Simulation summary

## YBa5C6 (C2/m), -0.75% uniaxial strain along [010]
DFT-PBEsol results
calculated Eg: 0.00 eV